CsPbAs (R3m) / SG4 (remark: doubtful) / ⟨ε_∞⟩: 12.16 / zero-frequency electronic refractive index (directional average): 3.487
monoclinic Co3Ga2Sn2 (C2/m, #12) / DFT (r2SCAN) / DOS near E_F (about ±0.4 eV): 0.434 states/eV per atom / degree of spin polarisation around E_F: -11.73 % / maximum spin magnetic moment on a single atom: 0.899 μ_B